Formula	Space group	System	Theory	Energy relative to the P3m1 order with 38% unlike pairs [meV/atom]
AlGaP2	P3m1, #156	P3m1-ordered, unlike-pair fraction 12%	RPBE	-0.678